Computed values

BEEF-vdW gives orthorhombic ordered Zn₀.₅Cd₀.₅S₀.₂₅Se₀.₅Te₀.₂₅ [Amm2] a hole mass (harmonic mean over directions) of 0.158 m_e, a highest zone-centre vibration of the computed cell of 234.8 cm⁻¹ and an energy of mixing from Cd4SSe2Te and Zn4SSe2Te in the Amm2 structure of 15.53 meV/atom.
DFT-r2SCAN predicts that tetragonal YZnSi [I4₁md] has a phonon-limited resistivity at 300 K of 26 μΩ cm.
SevenNet-l3i5 (machine-learned potential) predicts that hexagonal dinickel germanide [P6₃/mmc] has a lowest optical phonon at the zone centre (negative if imaginary) of 76.62 cm⁻¹.
DFT-PBEsol gives orthorhombic Zr₃As₂O₃ [Cmcm] a formation energy of -2.0 eV/atom.
MACE-MPA-0 (machine-learned potential) gives orthorhombic Ta₂W₃C₅ [Amm2] a volume of 11 Å³/atom.
DFT-r2SCAN gives trigonal BeCd₂Se₃ [P3m1] a volume of 25 Å³/atom.
DFT-HSE06 gives tetragonal LaNbS₄ [I4₁/a] a calculated smallest direct gap of 2.132 eV.
DFT-PBEsol gives MgAgGaTe3 [Cm] a bulk modulus of 43 GPa.